Q: What does PBE+D3(BJ) give for the LaSbTe (100) surface (No. 129) (6.5 Å thin film)?
A: The work function is 4.2 eV.

Q: What does DFT (PBEsol) give for the (100) facet of CrTaO$_{4}$ (chromium(III) tantalate) (No. 65) (9.7 Å thin film)?
A: The work function is 4.8 eV.

Task: estimate the DFT (PBE) result for the WTiC$_{2}$ (11$\bar{2}$0) surface (No. 187) (5.4 Å thin film).
Answer: work function 4.3 eV

Q: What does DFT (PBEsol) give for the ScTaC$_{2}$ (11$\bar{2}$0) surface (No. 166) (7.9 Å thin film)?
A: The work function is 3.9 eV.

Q: What does r2SCAN meta-GGA give for a 2D sheet of Fe$_{2}$SeS?
A: The work function is 4.7 eV.

Task: estimate the r2SCAN meta-GGA result for the Ti$_{3}$CrN$_{4}$ (010) surface (No. 12) (4.4 Å thin film) (remark: doubtful).
Answer: work function 3.6 eV

Task: estimate the PBE+D3(BJ) result for a sheet of HfMoS4 (Pm) (1 layer).
Answer: work function 6.1 eV

Task: estimate the DFT (PBE) result for the Co$_{2}$NiAl (100) surface (No. 139) (5.3 Å thin film).
Answer: work function 4.5 eV